DFT results

[DFT (r2SCAN)] NaAgZnSiTe4 (I-4) (remark: doubtful: the cell and its end members may not have kept one structure): ΔE_mix vs. I-4 Na2ZnSiTe4 and I-4 Ag2ZnSiTe4 = 5.632 meV per atom